Calculated properties

r2SCAN+rVV10 predicts that O2 adsorbed on Co(0001) bearing a monolayer H overlayer in fcc hollows (coverage 1.19 per nm², intact) (remark: at best metastable, as a reacted form is lower in r2SCAN+rVV10) has a closest nonbonded contact between adsorbate O and surface Co of 3.56 angstrom and a largest adsorption-induced change in O-O bond length of 0.002 angstrom.